1. ordered PbZr0.5Hf0.5O3 (space group No. 107): PBEsol conduction-band effective mass 0.32 m_0
2. GaAlBN3 (space group No. 156), at 1.5 GPa: PBE conduction-band effective mass 0.37 m_0
3. ordered Sn0.5Ge1.5SiN4 (space group No. 6), +1.5% uniaxial strain along [100]: PBE conduction-band effective mass 0.29 m_0
4. ordered Zr0.5Ti0.5O2 (space group No. 115), at 4 GPa: mBJ (remark: doubtful) conduction-band effective mass 1.50 m_0
5. hafnium tin oxide Hf3SnO8 (space group No. 10), at 3 GPa: PBE conduction-band effective mass 0.59 m_0
6. BaGeO2, sheet, on the lattice of PbGeO2: WC (remark: doubtful: the pseudopotential, basis or grid may have caused an error) conduction-band effective mass 1.35 m_0
7. ordered SrHf0.5Ti0.5O3 (space group No. 25): LDA+U conduction-band effective mass 1.28 m_0
8. Ge3Si3N8 (space group Cc): PBEsol conduction-band effective mass 0.38 m_0
9. sodium indium fluoride Na3InF6 (space group No. 225): r2SCAN conduction-band effective mass 0.58 m_0
10. CdSnSi2O7 (space group No. 5), +0.75% biaxial strain in the (001) plane: PBEsol conduction-band effective mass 0.35 m_0
11. ordered Sn0.125Ge0.875S0.25Se0.75 (space group No. 6), +1.6% biaxial strain in the (001) plane, other dimensions held: rev-vdW-DF2 (remark: doubtful) conduction-band effective mass 0.27 m_0
12. hexagonal perovskite CsMgCl3, +1.5% uniaxial strain along [0001], other dimensions held: LDA conduction-band effective mass 0.34 m_0